DFT results

With HSE06 with spin–orbit coupling, we obtain for ZnGa2SiAs4 [I-42m] a undoped conductivity over relaxation time (900 K) of 0.00033 ×10¹⁸ per Ω m s.
Calculations on bowieite (Rh2S3) with r2SCAN with spin–orbit coupling (remark: The undoped crystal's own electrons and holes change the coefficient by 10 μV/K or more up to 10¹⁹ per cm³ at 600 K and up to 10²⁰ at 900 K, and the second set's often at heavier doping and lower temperature too. Those values hang on the gap, and on giving electrons and holes the same relaxation time. r2SCAN usually makes a gap too narrow. HSE06 gives these bands a gap of 1.15 eV) yield a undoped conductivity over relaxation time (300 K) of 0.00035 ×10¹⁸ per Ω m s, a undoped conductivity over relaxation time (600 K) of 0.079 ×10¹⁸ per Ω m s and a undoped conductivity over relaxation time (900 K) of 0.67 ×10¹⁸ per Ω m s.
With r2SCAN with spin–orbit coupling, we obtain for Ba3AlSb3 [Cmce] (remark: The undoped crystal's own electrons and holes change the coefficient by 10 μV/K or more up to 10¹⁸ per cm³ at 600 K and up to 10¹⁹ at 900 K, and the second set's often at heavier doping and lower temperature too. Those values hang on the gap, and on giving electrons and holes the same relaxation time. r2SCAN usually makes a gap too narrow. HSE06 gives these bands a gap of 0.80 eV) a undoped conductivity over relaxation time (300 K) of 8e-06 ×10¹⁸ per Ω m s, a undoped conductivity over relaxation time (600 K) of 0.010 ×10¹⁸ per Ω m s and a undoped conductivity over relaxation time (900 K) of 0.14 ×10¹⁸ per Ω m s.
Calculations on ZnO [P63mc] with r2SCAN with spin–orbit coupling (remark: The undoped crystal's own electrons and holes change the coefficient by 10 μV/K or more up to 10¹⁸ per cm³ at 900 K, and the second set's often at heavier doping and lower temperature too. Those values hang on the gap, and on giving electrons and holes the same relaxation time. r2SCAN usually makes a gap too narrow. HSE06 gives these bands a gap of 2.42 eV) yield a undoped conductivity over relaxation time (a, 600 K) of 0.00012 ×10¹⁸ per Ω m s, a undoped conductivity over relaxation time (a, 900 K) of 0.0086 ×10¹⁸ per Ω m s, a undoped conductivity over relaxation time (c, 600 K) of 0.00012 ×10¹⁸ per Ω m s and a undoped conductivity over relaxation time (c, 900 K) of 0.0087 ×10¹⁸ per Ω m s.